Calculations on a parallel bilayer of PtS2 with its upper layer shifted 1/6 of the cell's long diagonal from AbC CaB stacking (sites lettered from the bottom, anions in capitals, AbC AbC is at 1/3) with r2SCAN+rVV10 (remark: not checked against measurements) yield an energy relative to AbC AbC stacking of 70.44 meV per unit cell and an interlayer spacing between the facing atomic planes of 3.409 Å.
With LAK on r2SCAN geometries, we obtain for an O atom (bonded to 1 Ga and 3 Zn; 3.16 Å from the defect) at an O vacancy holding one H (charge +1; as H on metal; the missing O was bonded to 2 Ga and 1 Zn; nearest metals Ga at 1.7 Å, Zn at 1.8 Å, Ga at 2.1 Å, Zn at 3.6 Å and In at 3.6 Å) in amorphous InGaZnO4 (cooled at 3 K/ps) (remark: such values missed their lab check; a learned potential made the glass; includes a lasting rearrangement of the glass) a quadrupole coupling C_Q of ¹⁷O of -2.21 MHz.
With r2SCAN+rVV10, we obtain for an O dangling bond (backed by two Hf) with F in place of the O near the interface of amorphous HfO2 on monolayer WSe2 (1.5 Å deep in a-HfO2, measured from interface 1) (remark: one site in one model; not checked against measurements) a passivation reaction energy (negative if exothermic) exchanging atoms with F2 molecules and O2 molecules (Fermi level at mid-gap of monolayer WSe2) of -1.31 eV.
With HSE06 hybrid DFT, we obtain for cubic rhenium(VI) oxide in #221 (r2SCAN-optimized geometry) a mean Fermi velocity of 10.7 ×10⁵ m/s.
Calculations on the product complex for WF6 + SiH(NH2)3 → WHF5 + SiF(NH2)3 in the gas phase (singlet; second reactant: a molecular model of a hydride on nitride; surface modeled: silicon nitride) with r2SCAN-D4//ωB97X-D3(BJ) (remark: not checked against measurements) yield an enthalpy at 298 K relative to the separated reactants of -82.1 kJ/mol.
With r2SCAN-D4/SMD//B3LYP-D4, we obtain for Si-Si bond cleavage in SiH2(SiH3)-SiH3 (a cluster model of silicon) by H3PO4 in aqueous solution (extra explicit H2O: 3, etchant: 1 mol/L, pathway: direct, no adduct) (remark: this method missed its lab check) a Gibbs energy barrier at 25 °C (largest rise from the reactants or any minimum reached first) of 130.1 kJ/mol and a log10 of the Eyring rate per bond in s⁻¹ (25 °C, 1 mol/L of etchant) of -10.0.
Calculations on an M-phase (P21/c) ZrO2 (111) film with 5 layers of metal ions and vacuum on both sides (each surface carrying 6 added H2O per 49 Å²) with r2SCAN+rVV10 (remark: not checked against measurements) yield an energy relative to the bulk monoclinic (P21/c) phase and free H2O at 0 K of -207.9 meV per cation.
With r2SCAN+rVV10//rev-vdW-DF2, we obtain for SiH2Cl2* dissociation to SiH2Cl* + Cl* over Br-precovered (8.8 nm⁻²), Si-terminated C54-TiSi2(111) (slab area 1.36 × 10⁻¹⁴ cm² per cell) (remark: the same calculation in rev-vdW-DF2 missed its lab check on clean surfaces' barriers; the layer has a lower arrangement that the search missed; the surface itself rearranges; counts from the reactant's rearranged layer; the top may be too high, as its layer is in a higher form than the reactant's; the search may have missed a lower arrangement of the layer; may include a further rebuilding of the surface; the layer is metastable; only an estimate, as no saddle converged) an energy of the transition state relative to the gas-phase reactant of 2.96 eV.
With r2SCAN ΔSCF on r2SCAN+rVV10 geometries, we obtain for a surface N atom (bonded to 5 Ti, and to Mo of the adsorbate; 0.1 Å below the adsorbate-free surface's top heavy atom) beside intact adsorbed MoO2Cl2 on bare TiN(100) surface (coverage = 0.86/nm2) (remark: its lab check passed, but had no case like this) a core-level N 1s binding energy (from the Fermi level, calibrated to one measured line) of 397.86 eV, a core-level N 1s binding-energy shift (relative to the substrate's own line) of 0.64 eV, an initial-state part of the N 1s shift (relative to the substrate's own line) of 0.65 eV and a final-state (screening) part of the N 1s shift (relative to the substrate's own line) of -0.01 eV.
Calculations on gaseous SnMeEt (name: ethyl(methyl)tin) with ωB97X-D3(BJ) yield a zero-point energy of 2.701 eV.
With HISS, we obtain for a substitutional nitrogen impurity (N_O) in an amorphous oxide of In and Zn in the atomic ratio 1:3 (remark: a learned potential made the glass; not checked against measurements, and a related check on crystals missed; a single hole may be bound too weakly) a standard deviation over sites of the effective correlation energy U of 0.39 eV.
Calculations on a Ga atom (bonded to 4 O; to 5 O without the defect; 1.90 Å from the defect) at an O vacancy (charge +2; the missing O was bonded to 1 Ga and 2 Zn; nearest metals Ga at 1.9 Å, Zn at 2.9 Å, Ga at 2.9 Å, Zn at 3.0 Å and Zn at 3.1 Å) in amorphous oxide of Ga and Zn in the atomic ratio 2:1 with HSE06 on r2SCAN geometries (remark: such values missed their lab check; a learned potential made the glass) yield a quadrupole coupling C_Q of ⁷¹Ga of 41.3 MHz.
Calculations on single Ni atom on free-standing monolayer 1H-WS2 with one S of the top layer substituted by O (relaxed adsorption geometry, approach from above) with r2SCAN+rVV10 (remark: this method missed its lab check) yield a height above the sheet's mid-plane of 2.39 Å.
With ωB97M-V without VV10//ωB97X-D3(BJ), we obtain for gaseous MnMe2 (name: dimethylmanganese) (remark: not checked against measurements) a mean static electronic polarizability of 8.85 Å³.
With HSE06-D3(BJ)//r2SCAN+rVV10, we obtain for the reaction La(THF)* + 3 F* → La vacancy + LaF3(THF)(g) at a top La atom (originally bonded to 9 F) on (0001) LaF3 (periodic surface cell, 1.33 nm² in area) (remark: not checked against measurements) a desorption energy of the etch product of 5.77 eV.
With r2SCAN on r2SCAN+rVV10 geometries, we obtain for one Ar atom in sp²-bonded a-BN (bottleneck of one cell, ring atoms: 8 B and 8 N, center to nearest atom of unperturbed glass: 2.03 Å, shortest contact: 2.45 Å for Ar–B) (remark: not checked against measurements; the glass is a bond-switching model) a barrier to permeation (highest point of the easiest path through the glass, relative to the free gas) of 2.26 eV and a barrier to diffusion (highest point of the easiest path through the glass, relative to the lowest site) of 1.91 eV.
With DLPNO-CCSD(T)/CBS//B3LYP-D4 plus ωB97M-V/SMD solvation, we obtain for the aqueous cleavage of the B-O bond of [B(OH)2(OOH)-OH]⁻ by H2O2 (keeping its O-O bond) (3 additional explicit water molecules, 1 M etchant, dissociative pathway) (remark: this method missed its lab check) a Gibbs energy barrier at 25 °C (largest rise from the reactants or any minimum reached first) of 70.7 kJ/mol and a log10 of the Eyring rate per bond in s⁻¹ (25 °C, 1 mol/L of etchant) of 0.4.
Calculations on the gas-phase reaction P(NiPr2)3 → P(NHiPr)(NiPr2)2 + propene with transition-state theory on ωB97M-V//PBE0-D3(BJ) (remark: not checked against measurements) yield a log10 of the high-pressure rate constant in s⁻¹ (200 °C) of -16.7, a log10 of the high-pressure rate constant in s⁻¹ (300 °C) of -11.4 and a log10 of the high-pressure rate constant in s⁻¹ (400 °C) of -7.7.
With rev-vdW-DF2, we obtain for an adsorbed layer of NO on Si-terminated CoSi2(111) (slab area 1.12 × 10⁻¹⁴ cm² per cell) (remark: not checked against measurements) a mean adsorption energy per adsorbate (negative if bound) (0.9 per nm²) of -1.74 eV.
With RPBE, we obtain for diffusion of the interstitial N along the Σ5 (310)[001] symmetric tilt grain boundary in CsCl-type IrAl (remark: not checked against measurements) a segregation energy from the same defect in bulk IrAl (negative if bound) of -2.54 eV.
With LAK on r2SCAN geometries, we obtain for an O atom (bonded to 2 Ga and 1 Zn; 3.41 Å from the defect) at interstitial H (charge -1; as a hydroxyl; nearest metals Zn at 2.2 Å, Ga at 2.5 Å, Ga at 2.7 Å, In at 2.8 Å and Ga at 3.0 Å) in amorphous 1:3:2 indium-gallium-zinc oxide (remark: such values missed their lab check; a learned potential made the glass; it may ionize in a larger cell; metals trap two of the electrons, and in HSE06 such forms are almost never as stable as charge +1; includes a lasting rearrangement of the glass) a quadrupole coupling C_Q of ¹⁷O of 4.90 MHz.
Calculations on C on O's site next to C on O's site in monoclinic HfO2 in P21/c (charge +2, at a 3-fold site of O, C1 symmetry, local vibrational mode: the only one, mainly a stretch of C-C) with r2SCAN meta-GGA (remark: its lab check passed, but had no case like this) yield an isotope shift of the harmonic wavenumber (¹³C in place of ¹²C at both of the defect's C) of -75.3 cm-1.
With HSE06 hybrid DFT, we obtain for H-decorated O vacancy near the interface of amorphous SiO2 on amorphous InGaZnO4 (interface model 2) (0.5 Å deep in a-InGaZnO4, measured from interface 1) (remark: one site in one model; includes a wider rearrangement of the stack; a lower structure may be missing; the passivant doesn't stay bonded at the defect; not checked against measurements) a passivation reaction energy (negative if exothermic) exchanging atoms with H2 molecules (Fermi level at mid-gap of amorphous InGaZnO4) of -1.59 eV.
With optB88-vdW//rev-vdW-DF2, we obtain for H abstraction from adsorbed cyclo[CCHCHCHCH] giving adsorbed cyclo[CCCHCHCH] and adsorbed H on Al-terminated θ-CuAl2(001) (remark: the same calculation in rev-vdW-DF2 missed its lab check; the surface itself rearranges) an activation barrier from the adsorbed reactant of 1.24 eV.